V on Ta's site in amorphous Ru50Ta50, mean over sites | RPBE on r2SCAN geometries (remark: the same calculation in r2SCAN missed its lab check; a learned potential made the glass; only 1 site gave a value; sites were chosen for an easy hop of the host's atom) | excess activation energy of vacancy-mediated hopping over Ta's own (hop barrier difference less vacancy binding) -0.42 eV
Mo substituting for Ta in amorphous Ta50N32O18, arithmetic mean over sites | PBEsol on r2SCAN geometries (remark: not checked against measurements; a learned potential made the glass; the electronic state varies in some hops; some hops differ from the host atom's; sites were chosen for an easy hop of the host's atom) | excess activation energy of vacancy-mediated hopping over Ta's own (hop barrier difference less vacancy binding) 0.36 eV
Ir substituting for Ta in amorphous Ta2N, arithmetic mean over sites | RPBE on r2SCAN geometries (remark: not checked against measurements; a learned potential made the glass; other atoms move most in some hops; some hops don't start from their lowest state; some hops differ from the host atom's; only 2 sites gave a value; sites were chosen for an easy hop of the host's atom) | excess activation energy of vacancy-mediated hopping over Ta's own (hop barrier difference less vacancy binding) -0.86 eV
Ir substituting for Ta in amorphous Ta50N32O18, arithmetic mean over sites | PBEsol on r2SCAN geometries (remark: not checked against measurements; a learned potential made the glass; some hops end in hardly any well; some hops differ from the host atom's; other atoms move most in some hops; sites were chosen for an easy hop of the host's atom) | excess activation energy of vacancy-mediated hopping over Ta's own (hop barrier difference less vacancy binding) 0.19 eV
Rh on Ta's site in amorphous Ir45Ta55, mean over sites | r²SCAN (remark: this method missed its lab check; a learned potential made the glass; only 2 sites gave a value; sites were chosen for an easy hop of the host's atom) | excess activation energy of vacancy-mediated hopping over Ta's own (hop barrier difference less vacancy binding) 0.69 eV
W on Ta's site in amorphous Ni50Ta50, mean over sites | r²SCAN (remark: this method missed its lab check; a learned potential made the glass; only 2 sites gave a value; sites were chosen for an easy hop of the host's atom) | excess activation energy of vacancy-mediated hopping over Ta's own (hop barrier difference less vacancy binding) 0.76 eV
Re substituting for Ta in amorphous Ru50Ta50, arithmetic mean over sites | PBEsol on r2SCAN geometries (remark: the same calculation in r2SCAN missed its lab check; a learned potential made the glass; only 1 site gave a value; sites were chosen for an easy hop of the host's atom) | excess activation energy of vacancy-mediated hopping over Ta's own (hop barrier difference less vacancy binding) 0.26 eV
Cu substituting for Ta in amorphous Cu50Ta50, arithmetic mean over sites | PBEsol on r2SCAN geometries (remark: the same calculation in r2SCAN missed its lab check; a learned potential made the glass; only 2 sites gave a value; sites were chosen for an easy hop of the host's atom) | excess activation energy of vacancy-mediated hopping over Ta's own (hop barrier difference less vacancy binding) 0.27 eV
Nb substituting for Ta in amorphous Ru50Ta50, arithmetic mean over sites | r²SCAN (remark: this method missed its lab check; a learned potential made the glass; only 2 sites gave a value; sites were chosen for an easy hop of the host's atom) | excess activation energy of vacancy-mediated hopping over Ta's own (hop barrier difference less vacancy binding) -0.07 eV
Mo substituting for Ta in amorphous Ir45Ta55, arithmetic mean over sites | RPBE on r2SCAN geometries (remark: the same calculation in r2SCAN missed its lab check; a learned potential made the glass; only 2 sites gave a value; sites were chosen for an easy hop of the host's atom) | excess activation energy of vacancy-mediated hopping over Ta's own (hop barrier difference less vacancy binding) 0.83 eV